Simulation summary

compound  symmetry  functional  energy of mixing from Mg5Se4Te and Mg5S4Te in the I4/m structure [meV/atom]
monoclinic ordered MgSe0.6S0.2Te0.2  Cm  HSE  3.458